Within one-shot HSE06 on r²SCAN+rVV10 orbitals and geometries, a freestanding Hf0.5Zr0.5O2 membrane with (100) faces and 6 cation layers, derived from the polar oIII polymorph (Pca2_1) (c-axis polar, Hf and Zr planes alternating, (1×2) cell, no adsorbates, 2 Sc substituted for Hf and 1 O vacancy in each 51 Å² cell, dopants in the first cation layer at the face of lower vacuum level before doping) (remark: not checked against measurements; the k-mesh can miss a band edge) is found to have a vacuum level minus VBM at the face whose vacuum level was higher before doping of 8.36 eV, a surface ionization energy, face with the lower undoped-film vacuum level of 7.74 eV, an electron affinity of the surface that had the higher vacuum level before doping of 3.17 eV, a χ at the face whose vacuum level was lower before doping of 2.55 eV and a computed electronic band gap (counting any surface states) of 5.19 eV.
Within one-shot HSE06 on r²SCAN+rVV10 orbitals and geometries, a freestanding Hf0.5Zr0.5O2 membrane with (010) faces and 6 cation layers, derived from the polar oIII polymorph (Pca2_1) (polar axis: c, ordering: alternate Hf and Zr planes, adsorbate loading per face: 3 H2O per 27 Å²) (remark: not checked against measurements; some molecules are loosely bound and turn easily; sensitive to the arrangement of H; the k-mesh can miss a band edge) is found to have an E_vac − E_VBM at the surface with the higher E_vac of 7.22 eV, a surface ionization potential on the side where the vacuum level lies lower of 7.17 eV, an electron affinity of the surface with the higher vacuum level of 1.38 eV and an electron affinity (EA) on the lower-vacuum-level side of 1.32 eV.
a freestanding Hf0.5Zr0.5O2 membrane with (100) faces and 6 cation layers, derived from the polar oIII polymorph (Pca2_1) (c as polar axis, alternating Hf and Zr planes, 1×2 cell, no passivation, 1 Ba for Hf with 1 O vacancy per cell of 51 Å², dopants in the sub-surface cation layer at the face lower in vacuum level before doping) was studied in r²SCAN+rVV10 (remark: not checked against measurements; includes a lasting rearrangement of the host; the k-mesh can miss a band edge), where its vacuum level minus VBM at the face whose vacuum level was higher before doping equals 7.58 eV, its surface ionization energy, face with the lower undoped-film vacuum level equals 7.07 eV, its electron affinity of the surface that had the higher vacuum level before doping equals 3.55 eV, its χ at the face whose vacuum level was lower before doping equals 3.04 eV and its computed electronic band gap (counting any surface states) equals 4.03 eV.
Within r²SCAN+rVV10, a free-standing (-111) slab of monoclinic (P21/c) ZrO2 with 3 cation layers (44 Å² surface cell, 4 H2O added to each of the top and bottom faces) (remark: not checked against measurements; some molecules are loosely bound and turn easily; sensitive to the arrangement of H; the k-mesh can miss a band edge) is found to have an E_vac − E_VBM at the surface with the higher E_vac of 5.66 eV and an electron affinity of the surface with the higher vacuum level of 1.29 eV.
Within one-shot HSE06 on r²SCAN+rVV10 orbitals and geometries, a freestanding HfO2 membrane with (100) faces and 6 cation layers, derived from the polar oIII polymorph (Pca2_1) (polar axis c, bare 1×2 supercell (51 Å²), 2 In_Hf and 1 V_O in the middle layers) (remark: not checked against measurements; the doped film is only metastable; the k-mesh can miss a band edge) is found to have an E_vac − E_VBM at the surface with the higher E_vac of 8.44 eV, a surface ionization potential on the side where the vacuum level lies lower of 8.07 eV, an electron affinity of the surface with the higher vacuum level of 3.87 eV, an electron affinity (EA) on the lower-vacuum-level side of 3.49 eV and a computed electronic band gap (counting any surface states) of 4.58 eV.
a vacuum-separated Hf0.5Zr0.5O2 (101) slab containing 6 cation planes and constructed from the tetragonal structure (space group P42/nmc) (indexed on a 3.6 × 3.6 × 5.2 Å cell, Hf and Zr in alternate planes, with 2 H2O taken up on each face, doped with 1 Ti for Hf per 45 Å² cell, dopants in the middle layers) was studied in one-shot HSE06 on r²SCAN+rVV10 orbitals and geometries (remark: not checked against measurements; the doped film is only metastable; sensitive to the arrangement of H; the k-mesh can miss a band edge), where its vacuum level minus VBM at the face whose vacuum level was higher before doping equals 7.66 eV, its surface ionization energy, face with the lower undoped-film vacuum level equals 7.38 eV, its electron affinity of the surface that had the higher vacuum level before doping equals 2.49 eV, its χ at the face whose vacuum level was lower before doping equals 2.21 eV and its computed electronic band gap (counting any surface states) equals 5.17 eV.
Within r²SCAN+rVV10, an isolated GaN(0001) slab of 10 cation planes built from the P6_3mc wurtzite phase (2×2 cell, adsorbates: OH⁻ (positive face) and H⁺ (negative face), coverage 3 per 35 Å² on each face) (remark: not checked against measurements; sensitive to the arrangement of H; the k-mesh can miss a band edge) is found to have an ionization potential of the positively poled surface of 5.12 eV and an EA (positive polar face) of 3.10 eV.
Within r²SCAN+rVV10, an unsupported 6-cation-layer slab model of the (100) surface of cubic fluorite CeO2 (Fm-3m) (2 N substituted for 3 O, 1× per 29 Å² surface cell on each side) (remark: not checked against measurements; the k-mesh can miss a band edge) is found to have an ionisation energy I (mean of top and bottom faces) of 4.90 eV, an Eea averaged over the two sides of 3.35 eV and a computed electronic band gap (counting any surface states) of 1.54 eV.
Within one-shot HSE06 on r²SCAN+rVV10 orbitals and geometries, an isolated slab of 6 cation layers cleaved from bulk rutile GeO2 (P42/mnm) along the (110) plane (2x1 cell, bare film, Si-doped at 1 Ge sites, cell area 36 Å², dopants at the surface cation sites) (remark: not checked against measurements; the k-mesh can miss a band edge) is found to have an IE (dopant-side face) of 9.05 eV, a VBM depth below the far-side vacuum level of 8.93 eV, an electron affinity (E_vac − EC), near-dopant face of 5.83 eV, an electron affinity of the far surface of 5.70 eV and a computed electronic band gap (counting any surface states) of 3.22 eV.
Within r²SCAN+rVV10, a freestanding Hf0.5Zr0.5O2 membrane with (100) faces and 6 cation layers, derived from the polar oIII polymorph (Pca2_1) (c-axis polar, Hf and Zr planes alternating, (1×2) cell, no adsorbates, 2 Dy substituted for Hf and 1 O vacancy in each 51 Å² cell, dopants in the first cation layer at the face of lower vacuum level before doping) (remark: not checked against measurements; the doped film is only metastable; the k-mesh can miss a band edge; 4f levels left out) is found to have a vacuum level minus VBM at the face whose vacuum level was higher before doping of 7.59 eV, a surface ionization energy, face with the lower undoped-film vacuum level of 6.43 eV, an electron affinity of the surface that had the higher vacuum level before doping of 3.49 eV, a χ at the face whose vacuum level was lower before doping of 2.34 eV and a computed electronic band gap (counting any surface states) of 4.09 eV.
Within one-shot HSE06 on r²SCAN+rVV10 orbitals and geometries, a freestanding HfO2 membrane with (100) faces and 6 cation layers, derived from the polar oIII polymorph (Pca2_1) (polar axis c, bare 1×2 supercell (51 Å²), 2 Nd_Hf and 1 V_O in the middle layers) (remark: not checked against measurements; the doped film is only metastable; the k-mesh can miss a band edge; 4f levels left out) is found to have an E_vac − E_VBM at the surface with the higher E_vac of 8.44 eV, a surface ionization potential on the side where the vacuum level lies lower of 7.67 eV, an electron affinity of the surface with the higher vacuum level of 4.19 eV, an electron affinity (EA) on the lower-vacuum-level side of 3.43 eV and a computed electronic band gap (counting any surface states) of 4.25 eV.
a theta-Al2O3 (010) slab model (space group C2/m, 7 cation layers, no substrate) (hkl relative to a 11.8 Å × 2.9 Å × 5.6 Å cell, unpassivated) was studied in r²SCAN+rVV10 (remark: not checked against measurements; the k-mesh can miss a band edge), where its ionisation energy I (mean of top and bottom faces) equals 7.29 eV and its Eea averaged over the two sides equals 3.66 eV.
a freestanding ZrO2 membrane with (100) faces and 6 cation layers, derived from the polar oIII polymorph (Pca2_1) (polar axis [001], bare (1×2) slab, 2 Dy on Zr sites and 1 oxygen vacancy per 51 Å², dopants in the topmost cation layer) was studied in r²SCAN+rVV10 (remark: not checked against measurements; the doped film is only metastable; the k-mesh can miss a band edge; 4f levels left out), where its IE (dopant-side face) equals 6.55 eV, its VBM depth below the far-side vacuum level equals 7.58 eV, its electron affinity (E_vac − EC), near-dopant face equals 2.53 eV, its electron affinity of the far surface equals 3.57 eV and its computed electronic band gap (counting any surface states) equals 4.01 eV.
Within one-shot HSE06 on r²SCAN+rVV10 orbitals and geometries, an isolated slab of 4 cation layers cleaved from bulk rutile SnO2 (P42/mnm) along the (110) plane (peroxo groups on both faces, from 2 extra O on each per 43 Å², 2×1 cell) (remark: this method missed its lab check; the k-mesh can miss a band edge) is found to have an ionisation energy from the bulk band edge (mean of both faces) of 9.41 eV.
a vacuum-separated Hf0.5Zr0.5O2 (101) slab containing 6 cation planes and constructed from the tetragonal structure (space group P42/nmc) (indexed on a 3.6 × 3.6 × 5.2 Å cell, Hf and Zr in alternate planes, 1×2 cell, bare, doped with 2 Y for Hf and 1 O vacancy per 90 Å² cell, dopants in the outermost cation layer at the face with the lower vacuum level before doping) was studied in one-shot HSE06 on r²SCAN+rVV10 orbitals and geometries (remark: not checked against measurements; the doped film is only metastable; the k-mesh can miss a band edge), where its vacuum level minus VBM at the face whose vacuum level was higher before doping equals 8.04 eV, its surface ionization energy, face with the lower undoped-film vacuum level equals 7.62 eV, its electron affinity of the surface that had the higher vacuum level before doping equals 2.21 eV, its χ at the face whose vacuum level was lower before doping equals 1.79 eV and its computed electronic band gap (counting any surface states) equals 5.83 eV.
Within one-shot HSE06 on r²SCAN+rVV10 orbitals and geometries, a vacuum-separated HfO2 (101) slab containing 6 cation planes and constructed from the tetragonal structure (space group P42/nmc) (Miller indices referred to the 3.6 × 3.6 × 5.2 Å cell, 2 H2O per face, 2 Al_Hf + 1 V_O per 45 Å² surface cell, dopants in the middle layers) (remark: not checked against measurements; sensitive to the arrangement of H; the k-mesh can miss a band edge) is found to have a vacuum level minus VBM at the face whose vacuum level was higher before doping of 6.83 eV, a surface ionization energy, face with the lower undoped-film vacuum level of 7.72 eV, an electron affinity of the surface that had the higher vacuum level before doping of 1.74 eV, a χ at the face whose vacuum level was lower before doping of 2.64 eV and a computed electronic band gap (counting any surface states) of 5.08 eV.
Within r²SCAN+rVV10, a free-standing (101) film of 6 cation layers cut from anatase (I41/amd) TiO2 (2×1 cell, bare, doped with 2 Lu for Ti and 1 O vacancy per 39 Å² cell, dopants in the middle layers) (remark: not checked against measurements; the k-mesh can miss a band edge; 4f levels left out) is found to have an E_vac − E_VBM at the surface with the higher E_vac of 7.73 eV, a surface ionization potential on the side where the vacuum level lies lower of 7.23 eV, an electron affinity of the surface with the higher vacuum level of 5.21 eV, an electron affinity (EA) on the lower-vacuum-level side of 4.71 eV and a computed electronic band gap (counting any surface states) of 2.52 eV.
Within r²SCAN+rVV10, a freestanding Hf0.5Zr0.5O2 membrane with (111) faces and 6 cation layers, derived from the polar oIII polymorph (Pca2_1) (polar axis c, Hf and Zr in alternate planes, with 1 × (OH⁻ added on the positive face and H⁺ added on the negative face), doped with 1 Sr for Hf and 1 O vacancy per 45 Å² cell, dopants in the outermost cation layer at the polarization's positive face) (remark: not checked against measurements; includes a lasting rearrangement of the host; sensitive to the arrangement of H; the k-mesh can miss a band edge) is found to have an ionization potential of the positively poled surface of 5.98 eV, an ionisation potential at the negatively polarised face of 6.29 eV, an EA (positive polar face) of 1.58 eV, an EA of the negatively polarized surface of 1.89 eV and a computed electronic band gap (counting any surface states) of 4.39 eV.
Within one-shot HSE06 on r²SCAN+rVV10 orbitals and geometries, an isolated slab of 6 cation layers cleaved from bulk rutile GeO2 (P42/mnm) along the (100) plane (2×2 lateral supercell (A = 51 Å²), top and bottom surfaces each carrying 3 HF) (remark: this method missed its lab check; sensitive to the arrangement of H; the k-mesh can miss a band edge) is found to have an ionisation energy from the bulk band edge (face with the higher vacuum level) of 9.34 eV and an ionisation energy I from bulk Ev at the face with lower E_vac of 8.82 eV.
Within one-shot HSE06 on r²SCAN+rVV10 orbitals and geometries, a free-standing (001) slab of monoclinic (P21/c) HfO2 with 6 cation layers (2×1, no adsorbates, 1 Ca_Hf + 1 V_O / 53 Å², dopants in the outermost cation layer) (remark: not checked against measurements; the k-mesh can miss a band edge) is found to have an IE (dopant-side face) of 7.25 eV, a VBM depth below the far-side vacuum level of 8.16 eV, an electron affinity (E_vac − EC), near-dopant face of 2.21 eV, an electron affinity of the far surface of 3.13 eV and a computed electronic band gap (counting any surface states) of 5.04 eV.
a free-standing (101) film of 6 cation layers cut from tetragonal (P42/nmc) Hf0.5Zr0.5O2 (indexed on a 3.6 × 3.6 × 5.2 Å cell, Hf and Zr in alternate planes, bare, doped with 2 Sm for Hf and 1 O vacancy per 45 Å² cell, dopants in the middle layers) was studied in r²SCAN+rVV10 (remark: not checked against measurements; the doped film is only metastable; the k-mesh can miss a band edge; 4f levels left out), where its E_vac − E_VBM at the surface with the higher E_vac equals 7.15 eV, its surface ionization potential on the side where the vacuum level lies lower equals 6.64 eV, its electron affinity of the surface with the higher vacuum level equals 3.14 eV, its electron affinity (EA) on the lower-vacuum-level side equals 2.62 eV and its computed electronic band gap (counting any surface states) equals 4.01 eV.
Within one-shot HSE06 on r²SCAN+rVV10 orbitals and geometries, a free-standing (100) film of 6 cation layers cut from polar orthorhombic (Pca21) ZrO2 (polar axis c, 1×2 cell, bare, doped with 1 Be for Zr and 1 O vacancy per 51 Å² cell, dopants in the outermost cation layer) (remark: not checked against measurements; the k-mesh can miss a band edge) is found to have an IE (dopant-side face) of 8.20 eV, a VBM depth below the far-side vacuum level of 8.12 eV, an electron affinity (E_vac − EC), near-dopant face of 3.20 eV, an electron affinity of the far surface of 3.12 eV and a computed electronic band gap (counting any surface states) of 5.00 eV.
a free-standing (-111) slab of monoclinic (P21/c) ZrO2 with 6 cation layers (clean surfaces, co-doped with 1 La_Zr and 1 F_O in a 44 Å² lateral cell, dopants in the second cation layer) was studied in r²SCAN+rVV10 (remark: not checked against measurements; the k-mesh can miss a band edge), where its IE (dopant-side face) equals 7.03 eV, its VBM depth below the far-side vacuum level equals 6.54 eV, its electron affinity (E_vac − EC), near-dopant face equals 3.40 eV, its electron affinity of the far surface equals 2.90 eV and its computed electronic band gap (counting any surface states) equals 3.64 eV.
Within r²SCAN+rVV10, a vacuum-separated Hf0.5Zr0.5O2 (101) slab containing 6 cation planes and constructed from the tetragonal structure (space group P42/nmc) (indexing cell 3.6 × 3.6 × 5.2 Å, Hf–Zr alternating-plane order, bare faces, 1 Zn-for-Hf and 1 O vacancy per 45 Å² cell, dopants in the surface cation layer) (remark: not checked against measurements; the doped film is only metastable; the k-mesh can miss a band edge) is found to have an IE (dopant-side face) of 6.64 eV, a VBM depth below the far-side vacuum level of 6.72 eV, an electron affinity (E_vac − EC), near-dopant face of 2.86 eV, an electron affinity of the far surface of 2.95 eV and a computed electronic band gap (counting any surface states) of 3.77 eV.
Within one-shot HSE06 on r²SCAN+rVV10 orbitals and geometries, a freestanding HfO2 membrane with (100) faces and 6 cation layers, derived from the polar oIII polymorph (Pca2_1) (polar axis [001], bare (1×2) slab, 2 Sm on Hf sites and 1 oxygen vacancy per 51 Å², dopants in the topmost cation layer) (remark: not checked against measurements; the doped film is only metastable; the k-mesh can miss a band edge; 4f levels left out) is found to have an IE (dopant-side face) of 7.00 eV, a VBM depth below the far-side vacuum level of 8.45 eV, an electron affinity (E_vac − EC), near-dopant face of 1.91 eV, an electron affinity of the far surface of 3.36 eV and a computed electronic band gap (counting any surface states) of 5.09 eV.
Within HSE06 on r²SCAN+rVV10 geometries, a free-standing (112) film of 8 cation layers cut from tetragonal (P42/nmc) HfO2 (indexed on a 3.6 × 3.6 × 5.2 Å cell, with 1 × (O added as a peroxide) on each face per 36 Å² cell) (remark: this method missed its lab check; the k-mesh can miss a band edge) is found to have an ionisation energy from the bulk band edge (mean of both faces) of 8.32 eV.
an isolated AlN(0001) slab of 7 cation planes built from the P6_3mc wurtzite phase (2×2 cell, 3 pairs of OH⁻ (+ face) and H⁺ (− face), 1 Al → Ga per 33 Å² cell, dopants mid-film in the middle layers) was studied in r²SCAN+rVV10 (remark: not checked against measurements; sensitive to the arrangement of H; the k-mesh can miss a band edge), where its ionization potential of the positively poled surface equals 5.38 eV, its ionisation potential at the negatively polarised face equals 3.58 eV, its EA (positive polar face) equals 2.59 eV, its EA of the negatively polarized surface equals 0.79 eV and its computed electronic band gap (counting any surface states) equals 2.79 eV.
a vacuum-separated Hf0.5Zr0.5O2 (101) slab containing 6 cation planes and constructed from the tetragonal structure (space group P42/nmc) (Miller indices for a 3.6 × 3.6 × 5.2 Å cell, alternate Hf and Zr planes, bare, 2 Nd_Hf and 1 V_O per 45 Å² of cell area, dopants placed mid-slab) was studied in r²SCAN+rVV10 (remark: not checked against measurements; includes the doped film's leaving its phase; the k-mesh can miss a band edge; 4f levels left out), where its E_vac − E_VBM at the surface with the higher E_vac equals 6.95 eV, its surface ionization potential on the side where the vacuum level lies lower equals 6.51 eV, its electron affinity of the surface with the higher vacuum level equals 2.85 eV, its electron affinity (EA) on the lower-vacuum-level side equals 2.41 eV and its computed electronic band gap (counting any surface states) equals 4.10 eV.